DFT results

r2SCAN predicts that the Nb$_{\mathrm{As}}$ defect in tetragonal TaAs in I4$_1$md (sublattice concentration 1/18) has a unit-cell parameter c of 11.55 angstrom, a mean dopant–neighbour distance over the 6 closest atoms of 2.692 angstrom and a change in average atomic volume of 0.640 %.
mBEEF gives Hg substituting for Al (site 2 of 2) in D022 VAl3 in I4/mmm (1 in 27) a density of states within about 0.4 eV of the Fermi energy of 0.322 states/eV per atom.
WC gives the (110) surface of Rb2Ni3S4 in Fmmm (7.5 Å film) a magnetic moment of 0.1 Bohr magnetons per atom.
MS-PBEl predicts that a (0001) film of Sc6Sn2O (about 10 Å thick (on the ordered crystal's own axes), with Y for the outermost Sc) has a work function Φ of 3.3 eV.